compound; symmetry; system; theory; remark; formation energy [eV per atom]
Nb4Ga3; P6/mmm; -; PBEsol; -; -0.28
Mg2Sc2Pd3Pt9; Cm; Cm order with 33% unlike pairs; HSE06; doubtful: it includes the strain energy of another functional's geometry; -0.91
SnCd2ZnSe4; P1; -; PET-OMAD-S+D3(BJ) (machine-learned potential); -; -0.42
Ti8Sn; I4/mmm; -; SOGGA; doubtful: it includes the strain energy of another functional's geometry; -0.14